r2SCAN+rVV10 predicts that monazite lanthanum chromate(V) has a volume per atom of 14 Å^3/atom.